Computed values

- SnTe (P63/mmc, No. 194), started as wurtzite: r²SCAN absorption edge at α = 10 μm⁻¹ 0.890 eV, optical reflectance for 589 nm light 46.03 %, index of refraction n for 589 nm light 3.307, Im(ñ) at 589 nm 2.441, index of refraction n for 193 nm light 0.989, Im(ñ) at 193 nm 1.511 [observed: SnTe (Fm-3m): refractive index = 6.5 (at 1000 nm, 298 K)]
- CdZnMg4O6 (C2, No. 5): DD-PBE0 absorption edge at α = 10 μm⁻¹ 5.689 eV, optical reflectance for 589 nm light 7.843 %, index of refraction n for 589 nm light 1.778, Im(ñ) at 589 nm 0.000, index of refraction n for 193 nm light 2.062, Im(ñ) at 193 nm 0.276
- ZrHfSi2C4 (P3m1, No. 156), +4.5% biaxial strain in the (0001) plane: GGA-PBEsol absorption edge at α = 10 μm⁻¹ 1.188 eV, optical reflectance for 589 nm light 31.57 %, index of refraction n for 589 nm light 3.415, Im(ñ) at 589 nm 0.687, index of refraction n for 193 nm light 1.880, Im(ñ) at 193 nm 2.459
- rock-salt ZnS (Fm-3m): r²SCAN absorption edge at α = 10 μm⁻¹ 2.936 eV, optical reflectance for 589 nm light 27.95 %, index of refraction n for 589 nm light 3.244, Im(ñ) at 589 nm 0.000, index of refraction n for 193 nm light 1.808, Im(ñ) at 193 nm 2.428 [observed: ZnS (phase not stated): refractive index = 2.4 (approximate)]
- triclinic CaGe2O5: SCAN absorption edge at α = 10 μm⁻¹ 4.975 eV, optical reflectance for 589 nm light 9.867 %, index of refraction n for 589 nm light 1.916, Im(ñ) at 589 nm 0.000, index of refraction n for 193 nm light 2.179, Im(ñ) at 193 nm 0.378
- SiSSe (P21/c): r2SCAN+D3(BJ) absorption edge at α = 10 μm⁻¹ 3.818 eV, optical reflectance for 589 nm light 17.90 %, index of refraction n for 589 nm light 2.467, Im(ñ) at 589 nm 0.000, index of refraction n for 193 nm light 2.489, Im(ñ) at 193 nm 1.591
- CaSnO3 (R-3), +0.75% shear strain between [1-100] and [11-20]: BEEF-vdW absorption edge at α = 10 μm⁻¹ 4.215 eV, optical reflectance for 589 nm light 11.27 %, index of refraction n for 589 nm light 2.011, Im(ñ) at 589 nm 0.000, index of refraction n for 193 nm light 2.276, Im(ñ) at 193 nm 0.476
- GaAlIn2S4 (P1, No. 1), on the lattice of In2AlGaSe4: GGA-PBEsol absorption edge at α = 10 μm⁻¹ 1.738 eV, optical reflectance for 589 nm light 31.04 %, index of refraction n for 589 nm light 3.379, Im(ñ) at 589 nm 0.652, index of refraction n for 193 nm light 1.702, Im(ñ) at 193 nm 1.718
- B20 RuGe, +1.5% uniaxial strain along [001]: r2SCAN0 (remark: doubtful) absorption edge at α = 10 μm⁻¹ 1.361 eV, optical reflectance for 589 nm light 46.58 %, index of refraction n for 589 nm light 4.866, Im(ñ) at 589 nm 1.423, index of refraction n for 193 nm light 2.736, Im(ñ) at 193 nm 2.204
- SbOCl (P4/nmm, No. 129), on the lattice of SbOBr: HSE03 absorption edge at α = 10 μm⁻¹ 4.372 eV, optical reflectance for 589 nm light 17.20 %, index of refraction n for 589 nm light 2.417, Im(ñ) at 589 nm 0.000, index of refraction n for 193 nm light 2.755, Im(ñ) at 193 nm 2.097
- SrSiF6 (R-3, No. 148): r²SCAN absorption edge at α = 10 μm⁻¹ 9.694 eV, optical reflectance for 589 nm light 2.723 %, index of refraction n for 589 nm light 1.395, Im(ñ) at 589 nm 0.000, index of refraction n for 193 nm light 1.456, Im(ñ) at 193 nm 0.000
- In2SSe2 (I41md), at 2 GPa: MN12-SX absorption edge at α = 10 μm⁻¹ 3.184 eV, optical reflectance for 589 nm light 19.80 %, index of refraction n for 589 nm light 2.601, Im(ñ) at 589 nm 0.069, index of refraction n for 193 nm light 1.996, Im(ñ) at 193 nm 2.131
- Bi2Ca2Sr2Se (I4/mmm, No. 139): ωB97X absorption edge at α = 10 μm⁻¹ 4.648 eV, optical reflectance for 589 nm light 17.21 %, index of refraction n for 589 nm light 2.418, Im(ñ) at 589 nm 0.000, index of refraction n for 193 nm light 2.992, Im(ñ) at 193 nm 2.050
- SnK2Cl4I2 (I4/mmm, No. 139): evGW0@r2SCAN absorption edge at α = 10 μm⁻¹ 5.196 eV, optical reflectance for 589 nm light 7.338 %, index of refraction n for 589 nm light 1.743, Im(ñ) at 589 nm 0.000, index of refraction n for 193 nm light 1.818, Im(ñ) at 193 nm 0.103
- Kr (Fm-3m): rVV10 absorption edge at α = 10 μm⁻¹ 7.470 eV, optical reflectance for 589 nm light 4.514 %, index of refraction n for 589 nm light 1.540, Im(ñ) at 589 nm 0.000, index of refraction n for 193 nm light 1.750, Im(ñ) at 193 nm 0.000 [observed: Kr (solid, Fm-3m): refractive index = 1.346 (at 546.1 nm, solid at the triple point)]
- Ga3AlAu4Zr4 (P-43m, No. 215), +3% uniaxial strain along [001]: GGA-PBEsol absorption edge at α = 10 μm⁻¹ 1.208 eV, optical reflectance for 589 nm light 54.42 %, index of refraction n for 589 nm light 5.188, Im(ñ) at 589 nm 2.691, Im(ñ) at 193 nm 2.026
- YLaRb2O4 (P2/m, No. 10), on the lattice of K2LaYO4: HSE absorption edge at α = 10 μm⁻¹ 5.889 eV, optical reflectance for 589 nm light 8.911 %, index of refraction n for 589 nm light 1.851, Im(ñ) at 589 nm 0.000, index of refraction n for 193 nm light 2.234, Im(ñ) at 193 nm 0.285
- Ge3SeTe2 (I4/mmm, No. 139): HSE absorption edge at α = 10 μm⁻¹ 0.779 eV, optical reflectance for 589 nm light 76.24 %, index of refraction n for 589 nm light 4.456, Im(ñ) at 589 nm 6.726, index of refraction n for 193 nm light 1.014, Im(ñ) at 193 nm 1.264
- SeO2 (Pmc21, No. 26), +1% biaxial strain in the (010) plane: r2SCAN+D3(BJ) absorption edge at α = 10 μm⁻¹ 4.426 eV, optical reflectance for 589 nm light 13.53 %, index of refraction n for 589 nm light 2.164, Im(ñ) at 589 nm 0.000, index of refraction n for 193 nm light 2.169, Im(ñ) at 193 nm 1.447 [observed: unstrained SeO2 (P42/mbc): refractive index = 1.76 (at 589 nm)]
- La2PbI2 (R-3m), -1% biaxial strain in the (001) plane: rev-vdW-DF2 absorption edge at α = 10 μm⁻¹ 0.491 eV, optical reflectance for 589 nm light 28.29 %, index of refraction n for 589 nm light 2.610, Im(ñ) at 589 nm 1.236, index of refraction n for 193 nm light 1.186, Im(ñ) at 193 nm 1.879
- Ra2SH2 (I4/mmm): r²SCAN absorption edge at α = 10 μm⁻¹ 3.740 eV, optical reflectance for 589 nm light 14.89 %, index of refraction n for 589 nm light 2.257, Im(ñ) at 589 nm 0.000, index of refraction n for 193 nm light 2.006, Im(ñ) at 193 nm 1.461
- C4Te6 (P21/c, No. 14): rVV10 absorption edge at α = 10 μm⁻¹ 1.014 eV, optical reflectance for 589 nm light 37.02 %, index of refraction n for 589 nm light 3.045, Im(ñ) at 589 nm 1.725, index of refraction n for 193 nm light 1.736, Im(ñ) at 193 nm 1.857
- PbN3Cl (P21/m, No. 11): GW (G0W0@r2SCAN) absorption edge at α = 10 μm⁻¹ 4.483 eV, optical reflectance for 589 nm light 14.94 %, index of refraction n for 589 nm light 2.260, Im(ñ) at 589 nm 0.000, index of refraction n for 193 nm light 2.308, Im(ñ) at 193 nm 1.665
- MgPb4SeTe4 (I4/mmm, No. 139): r²SCAN absorption edge at α = 10 μm⁻¹ 1.569 eV, optical reflectance for 589 nm light 58.00 %, index of refraction n for 589 nm light 5.728, Im(ñ) at 589 nm 3.047, index of refraction n for 193 nm light 1.382, Im(ñ) at 193 nm 1.422